Computed values

wurtzite ZnO with 16.7% Na and 16.7% Y on the cation sublattice, σ = 0, single SQS configuration, Zn32Na8Y8O48; r2SCAN+rVV10; mean atomic charge of Zn from Bader analysis 1.26 e; mean atomic charge of Na from Bader analysis 0.85 e; mean atomic charge of Y from Bader analysis 2.16 e; mean atomic charge of O from Bader analysis -1.35 e
Li-In codoped zincblende ZnO with 16.7% and 16.7% of the cations replaced, respectively, σ = 0, single SQS configuration, Zn32Li8In8O48; r2SCAN+rVV10; mean atomic charge of Zn from Bader analysis 1.27 e; mean atomic charge of In from Bader analysis 1.81 e; mean atomic charge of Li from Bader analysis 0.89 e; mean atomic charge of O from Bader analysis -1.30 e
ZnO with 16.7% cation-site Mn doping in the layered-hexagonal (h-BN-type) phase, layers held planar, σ = 0, single SQS configuration, Zn40Mn8O48; r2SCAN+rVV10; mean atomic charge of Zn from Bader analysis 1.30 e; mean atomic charge of Mn from Bader analysis 1.47 e; mean atomic charge of O from Bader analysis -1.33 e
rock salt Zn0.67Mg0.33O with uncompensated vacancies on 4.17% of the O sites, σ = 0, single SQS configuration, Zn32Mg16O46; r2SCAN+rVV10; mean atomic charge of Zn from Bader analysis 1.24 e; mean atomic charge of Mg from Bader analysis 1.75 e; mean atomic charge of O from Bader analysis -1.47 e
magnesium-doped ZnS, rocksalt phase, doping level 16.7% of cation sites, σ = 0, single SQS configuration, Zn40Mg8S48; r2SCAN+rVV10; mean atomic charge of Zn from Bader analysis 1.05 e; mean atomic charge of Mg from Bader analysis 1.70 e; mean atomic charge of S from Bader analysis -1.16 e